[WC] triclinic SrNS₄ (space group P1̄): formation energy = -0.62 eV/atom
[DFT-r2SCAN] orthorhombic NiPdSe₂ (space group Pnnm): formation energy = -0.27 eV/atom